Formula & Space group & Case & Theory & Remark & Result \\
\hline
aluminum antimonide & - & (110) surface, 17.6 Å film & LAK & doubtful: it includes the strain energy of another functional's geometry & surface energy σ 0.68 J/m² \\
Ga₅As₃Sb₂ & R3m, no. 160 & - & MACE-MPA-0 (machine-learned potential) & - & ΔHf -0.24 eV atom⁻¹ \\
RuPd₃ & Pm3̄m, no. 221 & - & PET-OMAD-S (machine-learned potential) & - & incompressibility 224 GPa \\
MoSeTe & R3m, no. 160 & - & HSE06@PBE & - & calculated VBM–CBM gap 0.94 eV \\